Calculations on nickel monoaluminide (R-3m) with PW91 yield a DOS within ~0.4 eV of E_F of 0.441 states/eV per atom. Calculations on Sn_{Tl} in Li5TlIn (R3m) (1 out of 4) with DFT-r2SCAN (remark: doubtful: it includes the strain energy of another functional's geometry) yield a substitution energy of -0.6 eV. Calculations on ZrMoTe8 (P422) with vdW-DF-C09 yield a DOS within ~0.2 eV of E_F of 0.305 states/eV per atom. With DFT-PBEsol, we obtain for HfNi3(0001) (R-3m) (6.3-Å-thick slab) a work function of 4.7 eV.